Task: estimate the r²SCAN result for AcMgPtZn₂ (space group Imm2).
Answer: real dielectric function ε1(633 nm) -12 and imaginary part of the dielectric function at 633 nm 10

Q: What does r²SCAN give for Cu₂MnPt (space group P4/mmm)?
A: The EFG tensor eigenvalue Vzz for Mn is 3.48 ×10²¹ V/m², the manganese electric field gradient (EFG) asymmetry parameter is 0.00, the Mn quadrupolar coupling constant CQ (absolute value) is 27.7 MHz, the highest Mn NQR frequency is 8.32 MHz, the EFG tensor eigenvalue Vzz for Cu is 3.23 ×10²¹ V/m² and the copper electric field gradient (EFG) asymmetry parameter is 0.21.

Q: What does r²SCAN give for In4SnS8 (space group R3m)?
A: The bulk-to-shear modulus ratio is 2.50, the longitudinal sound velocity vL is 4.38 km s⁻¹, the transverse speed of sound is 2.24 km s⁻¹, the mean acoustic wave velocity is 2.50 km s⁻¹, the Debye temperature is 259 K and the minimum lattice thermal conductivity is 0.59 W m⁻¹ K⁻¹.

Task: estimate the r2SCAN+U+rVV10 result for V3(PO4)4 (space group C2/c).
Answer: mean Bader charge on vanadium atoms 2.28 e, mean Bader charge on phosphorus atoms 3.86 e and mean Bader charge on oxygen atoms -1.39 e

Task: estimate the r²SCAN result for GaMg₃Pd₄ (space group I4/mmm).
Answer: reflectance at a wavelength of 450 nm 43 %, reflectance at a wavelength of 550 nm 57 %, reflectance at a wavelength of 633 nm 69 % and reflectance at a wavelength of 650 nm 71 %

Task: estimate the r²SCAN result for TeO3 (space group Pnna).
Answer: rigidity modulus 47.9 GPa, Young's modulus 121 GPa, negative ratio of transverse to axial strain 0.27, calculated density 5.63 g/cm^3, hydrostatic bulk modulus 76.8 GPa and universal anisotropic index 1.5
Experiment gives TeO3 (α) a density of 5.07 g/cm³.

Q: What does r²SCAN give for SrNiPdIn5 (space group Imm2)?
A: The worst-axis resistivity scaling figure of merit ρ0 × λ is 25.2 ×10⁻¹⁶ Ω m².

Task: estimate the r²SCAN result for orthorhombic strontium orthosilicate.
Answer: calculated density 4.56 g/cm^3
Experiment gives Sr2SiO4 (Pnma) a density of 4.5 g/cm³ (orthorhombic, 298 K).

Q: What does r²SCAN give for Ta4NiGa (space group P4/mcc)?
A: The average Bader volume of Ta is 16.6 Å3, the average Bader volume of Ni is 14.2 Å3 and the average Bader volume of Ga is 16.4 Å3.

Task: estimate the r2SCAN+rVV10 result for AgAlTeSe (space group I212121).
Answer: bulk-to-shear modulus ratio 3.33, longitudinal sound velocity vL 3.78 km s⁻¹, transverse speed of sound 1.75 km s⁻¹, mean acoustic wave velocity 1.97 km s⁻¹, Debye temperature 195 K and minimum lattice thermal conductivity 0.45 W m⁻¹ K⁻¹

Task: estimate the r2SCAN+U result for CoLa₂O₆Sn (space group C2/m).
Answer: average volume per atom 13.1 Å3/atom

Q: What does HSE06 give for Cu₆La₆O₁₇ (space group C2/m)?
A: The computed VBM–CBM gap is 0.00 eV.